Computed values

TaNb3AsP3 (Cm), +2% biaxial strain in the (001) plane; CHGNet 0.3.0 (machine-learned potential); energy relative to the unstrained structure: 5.039 meV/atom; average in-plane normal stress (+ tensile, − compressive): 2.564 GPa
TiHfScNaO6 (F-43m, No. 216); PBEsol; heat of formation: -2.7 eV per atom
Sn2ZnO3 (P4mm); LDA; cell volume per atom: 16 Å³/atom
ordered Hg0.5Zn0.5S (P3m1, No. 156); MACE-MPA-0+D3(BJ) (machine-learned potential); lowest zone-center optical phonon frequency (negative if imaginary): 15.30 cm^-1